Compound, Case, Theory, Remark, Result
the aqueous cleavage of the Si-C bond of Si(OH)3-CH2SiH3 (a cluster model of SiC or SiCO) by HF, "no further explicit waters, etchant at 1 mol/L, associative path", r²SCAN-D4/SMD//B3LYP-D4, this method missed its lab check, ΔG‡ at 25 °C (maximum rise in G from the reactants or any prior minimum) 138.9 kJ/mol; log10(k_Eyring/s⁻¹) per bond at 25 °C with 1 mol/L etchant -11.5
"aqueous cleavage of the Si-C bond of Si(OH)3-C2H5 (a cluster model of a low-k film, as made or after a plasma) by water", "+3 explicit H2O, pure H2O, direct, no adduct, not the lowest path found", ωB97M-V/SMD//B3LYP-D4, this method missed its lab check, ΔG‡ at 25 °C (maximum rise in G from the reactants or any prior minimum) 206.9 kJ/mol
aqueous cleavage of the Ge-S bond of Ge(OH)3-SGeH3 (a cluster model of sulfur-passivated germanium) by H3PO4, "extra explicit waters: 3, etchant: 1 M, mechanism: associative", ωB97M-V/C-PCM//B3LYP-D4, this method missed its lab check, ΔG‡ at 25 °C (maximum rise in G from the reactants or any prior minimum) 84.3 kJ/mol; log10(k_Eyring/s⁻¹) per bond at 25 °C with 1 mol/L etchant -2.0
aqueous etch step in which H2O cleaves the Ge-Ge bond of GeH(GeH3)(SiH3)-GeH3 (cluster model of SiGe), "in neat water with 3 additional explicit waters, direct route without adduct formation", r²SCAN-D4/SMD//B3LYP-D4, this method missed its lab check; a lower path may exist; ωB97M-V's barriers for Ge and SiGe are far above those from measured etch rates, ΔG‡ at 25 °C (maximum rise in G from the reactants or any prior minimum) 179.2 kJ/mol; log10 of the reaction rate per bond in 1/s from the Eyring equation for pure water at 25 °C -18.6
aqueous oxidation of the Si-Si bond of Si(OH)-Si under the dimer of a nine-atom cage cut from Si(100) and capped with H (a cluster model of silicon) by peracetic acid, "+3 explicit H2O, 1 M etchant, 1-step oxidation, alternative to the lowest route found", r²SCAN-D4/SMD//B3LYP-D4, this method missed its lab check, ΔG‡ at 25 °C (maximum rise in G from the reactants or any prior minimum) 48.8 kJ/mol
Si–Si oxidation reaction between the HO2⁻ anion and the Si(SiH3)F2–SiH3 molecular cluster model of silicon in water, "3 more waters included explicitly, 1 mol dm⁻³ etchant, oxidation proceeds stepwise", ωB97M-V/SMD//B3LYP-D4, this method missed its lab check, ΔG‡ at 25 °C (maximum rise in G from the reactants or any prior minimum) 30.0 kJ/mol; log10(k_Eyring/s⁻¹) per bond at 25 °C with 1 mol/L etchant 7.5
rupture of the silicon–carbon bond of the low-k organosilicate model compound Si(OH)3-CH3 by the combined action of HF and H3O⁺ in an aqueous medium, "reactants plus 3 explicit H2O, preformed etchant complex conc. 1 M, associative mechanism", LC-ωPBE-D3(BJ)/SMD//B3LYP-D4, this method missed its lab check, ΔG‡ at 25 °C (maximum rise in G from the reactants or any prior minimum) 160.4 kJ/mol; log10 of the Eyring rate constant per bond (s⁻¹) at 25 °C and 1 M preassociated etchant -15.3
Si-O bond-breaking reaction of water with the borosilicate glass model Si(OH)3-OB(OH)2 in aqueous solution (aided by H3PO4), "associative alternative to the lowest reaction path identified, at 1 M etchant with 3 more explicit waters", ωB97M-V/SMD//B3LYP-D4, this method missed its lab check, ΔG‡ at 25 °C (maximum rise in G from the reactants or any prior minimum) 80.8 kJ/mol
Ti–N bond cleavage in Ti(OH)3-NHTi(OH)3 (a cluster model of an oxidized titanium nitride surface) by HF2⁻ in aqueous solution, "3 extra explicit H2O, [etchant] = 1 M, incoming ligand coordinates to the metal first", r²SCAN-D4/SMD//B3LYP-D4, "this method missed its lab check; the metal has fewer neighbors than in many solids, so may react far more easily than its film; the metal may hold too few waters; ωB97M-V's barriers on metals are below measured ones; forms with a further bridge, which can be much lower, were left out", ΔG‡ at 25 °C (maximum rise in G from the reactants or any prior minimum) 29.8 kJ/mol; log10(k_Eyring/s⁻¹) per bond at 25 °C with 1 mol/L etchant 7.6
Ge–H bond cleavage in the germanium cluster model Ge(GeH3)3-H by OH⁻ in aqueous solution, "3 extra explicit H2O, [etchant] = 1 M, direct route, no adduct", ωB97M-V/C-PCM//B3LYP-D4, "this method missed its lab check; rough, as its top isn't a saddle; ωB97M-V's barriers for Ge and SiGe are far above those from measured etch rates", ΔG‡ at 25 °C (maximum rise in G from the reactants or any prior minimum) 136.8 kJ/mol; log10(k_Eyring/s⁻¹) per bond at 25 °C with 1 mol/L etchant -11.2
the aqueous cleavage of the Si-O bond of Si(OH)3-OPO(OH)2 (a cluster model of phosphosilicate glass) by HF, "3 further explicit waters, etchant at 1 mol/L, an alternative to the lowest path found, associative path", r²SCAN-D4/SMD//B3LYP-D4, this method missed its lab check, ΔG‡ at 25 °C (maximum rise in G from the reactants or any prior minimum) 40.7 kJ/mol
the aqueous cleavage of the Si-O bond of Si(CH3)3-OSiH3 (a cluster model of a low-k organosilicate) by F⁻ with NH4⁺, "3 further explicit waters, etchant at 1 mol/L, its parts already together, associative path", ωB97M-V/SMD//B3LYP-D4, this method missed its lab check, ΔG‡ at 25 °C (maximum rise in G from the reactants or any prior minimum) 80.8 kJ/mol; log10 of the Eyring rate constant per bond (s⁻¹) at 25 °C and 1 M preassociated etchant -1.4
the aqueous oxidation of the Si-Si bond of Si(SiH3)F2-SiH3 (a cluster model of silicon) by ClO⁻, "3 further explicit waters, etchant at 1 mol/L, multistep oxidation", DLPNO-CCSD(T)/CBS//B3LYP-D4 plus ωB97M-V/SMD solvation, "this method missed its lab check; rough, as its top isn't a saddle", "Gibbs free energy barrier at 25 °C (largest rise from the reactants or any preceding minimum, including off-path minima) 41.0 kJ/mol; log10(k_Eyring/s⁻¹) per bond at 25 °C with 1 mol/L etchant 5.6"
Si–O bond cleavage in Si(OH)F2-OSiH3 (a cluster model of SiO2) by HF2⁻ in aqueous solution, "no further explicit waters, etchant at 1 mol/L, associative path", ωB97M-V/SMD//B3LYP-D4, "this method missed its lab check; with so few waters the separated reactants lie too high, so the etchant seems too reactive", "ΔG‡ at 25 °C (maximum rise in G from the reactants or any prior minimum) 47.0 kJ/mol; log10(k_Eyring/s⁻¹) per bond at 25 °C with 1 mol/L etchant 4.6; log k2 (Eyring, per bond, k2 in M⁻¹ s⁻¹, 25 °C, infinite dilution) 8.8"
aqueous cleavage of the Ge-H bond of GeH(GeH3)2-H (a cluster model of germanium) by two HF, "direct mechanism with no adduct intermediate, 3 additional explicit waters, preformed etchant complex at 1 mol/L", LC-ωPBE-D3(BJ)/SMD//B3LYP-D4, this method missed its lab check; ωB97M-V's barriers for Ge and SiGe are far above those from measured etch rates, ΔG‡ at 25 °C (maximum rise in G from the reactants or any prior minimum) 143.2 kJ/mol; log10 of the Eyring rate constant per bond (s⁻¹) at 25 °C and 1 M preassociated etchant -12.3
aqueous oxidation of the Ge-Ge bond of GeH(SiH3)2-GeH3 (a cluster model of SiGe) by HO2⁻, "3 more waters included explicitly, 1 mol dm⁻³ etchant, oxidation proceeds stepwise", ωB97M-V/C-PCM//B3LYP-D4, this method missed its lab check; ωB97M-V's barriers for Ge and SiGe are far above those from measured etch rates, ΔG‡ at 25 °C (maximum rise in G from the reactants or any prior minimum) 115.7 kJ/mol; log10(k_Eyring/s⁻¹) per bond at 25 °C with 1 mol/L etchant -7.5
the aqueous oxidation of the Si-H bond of SiH3-H by H2O2, "3 further explicit waters, etchant at 1 mol/L, one-step oxidation", ωB97M-V/C-PCM//B3LYP-D4, this method missed its lab check, ΔG‡ at 25 °C (maximum rise in G from the reactants or any prior minimum) 143.1 kJ/mol; log10(k_Eyring/s⁻¹) per bond at 25 °C with 1 mol/L etchant -12.3
the aqueous cleavage of the Si-N bond of Si(NH2)F2-NHSiH3 (a cluster model of silicon nitride) by HF with H3O⁺, "3 further explicit waters, etchant at 1 mol/L, its parts already together, an alternative to the lowest path found, associative path", LC-ωPBE-D3(BJ)/SMD//B3LYP-D4, this method missed its lab check; ωB97M-V's Si-N barriers are far below those from measured etch rates, ΔG‡ at 25 °C (maximum rise in G from the reactants or any prior minimum) 53.7 kJ/mol
hydrolysis of the Zr–N bond by liquid water in the ZrF3-NHZr(OH)3 cluster model of an oxidized zirconium nitride surface, "hydrolyzed in pure water, 3 more waters included explicitly", LC-ωPBE-D3(BJ)/SMD//B3LYP-D4, "this method missed its lab check; the metal has fewer neighbors than in many solids, so may react far more easily than its film; the metal may hold too few waters; ωB97M-V's barriers on metals are below measured ones; forms with a further bridge, which can be much lower, were left out", ΔG‡ at 25 °C (maximum rise in G from the reactants or any prior minimum) 78.3 kJ/mol; log10 of the reaction rate per bond in 1/s from the Eyring equation for pure water at 25 °C -0.9
"GeH2(OH)–SiH3 + H2O (aqueous Ge–Si cleavage, SiGe cluster model)", "in neat water with 3 additional explicit waters, direct route without adduct formation", r²SCAN-D4/SMD//B3LYP-D4, this method missed its lab check; ωB97M-V's barriers for Ge and SiGe are far above those from measured etch rates, ΔG‡ at 25 °C (maximum rise in G from the reactants or any prior minimum) 160.2 kJ/mol; log10 of the reaction rate per bond in 1/s from the Eyring equation for pure water at 25 °C -15.3
the aqueous cleavage of the Si-N bond of Si(NHSiH3)(OH)2-NHSiH3 (a cluster model of silicon nitride) by F⁻, "3 further explicit waters, etchant at 1 mol/L, associative path", ωB97M-V/SMD//B3LYP-D4, this method missed its lab check; ωB97M-V's Si-N barriers are far below those from measured etch rates, "ΔG‡ at 25 °C (maximum rise in G from the reactants or any prior minimum) 64.8 kJ/mol; log10(k_Eyring/s⁻¹) per bond at 25 °C with 1 mol/L etchant 1.4; log k2 (Eyring, per bond, k2 in M⁻¹ s⁻¹, 25 °C, infinite dilution) 1.4"
hydrolysis of the Si–Cl bond of SiCl3-Cl in water, "3 additional explicit water molecules, pure water, associative mechanism", LC-ωPBE-D3(BJ)/SMD//B3LYP-D4, this method missed its lab check, ΔG‡ at 25 °C (maximum rise in G from the reactants or any prior minimum) 50.9 kJ/mol; log10 of the reaction rate per bond in 1/s from the Eyring equation for pure water at 25 °C 3.9
H3O⁺-mediated hydrolysis of the Si–O bond of the SiO_xN_y model cluster Si(NH2)(OH)2-OSiH3 in water, "extra explicit waters: 3, etchant: 1 M, mechanism: associative", ωB97M-V/SMD//B3LYP-D4, "this method missed its lab check; probably overstates the barrier, as another protonated group would leave first", "ΔG‡ at 25 °C (maximum rise in G from the reactants or any prior minimum) 30.8 kJ/mol; log10(k_Eyring/s⁻¹) per bond at 25 °C with 1 mol/L etchant 7.4; log k2 (Eyring, per bond, k2 in M⁻¹ s⁻¹, 25 °C, infinite dilution) 8.8"
the aqueous cleavage of the Al-O bond of Al(OH)2(H2O)-OSi(OH)3 (a cluster model of a silicate of Al) by acid hydrolysis with H3O⁺, "3 further explicit waters, etchant at 1 mol/L, hydrolysis", PBE0-D3(BJ)/SMD//B3LYP-D4, "this method missed its lab check; the metal has fewer neighbors than in many solids, so may react far more easily than its film; the metal may hold too few waters; ωB97M-V's barriers on metals are below measured ones; forms with a further bridge, which can be much lower, were left out", ΔG‡ at 25 °C (maximum rise in G from the reactants or any prior minimum) 36.0 kJ/mol; log10(k_Eyring/s⁻¹) per bond at 25 °C with 1 mol/L etchant 6.5